First-principles data

* rhombohedral ordered PbZr₀.₅Ti₀.₅O₃ [R3m], vanadium on the lead site, Wyckoff 3a site with 9 O neighbours, mean distance 2.77 Å, under the most favourable growth conditions, Δμ_V = -3.65 eV and Δμ_Pb = 0 eV relative to the elemental phases: r2SCAN with HSE06 band edges (remark: a lower state may be missing; not checked against measurements) formation energy with Fermi level at valence band top (charge -1) 7.03 eV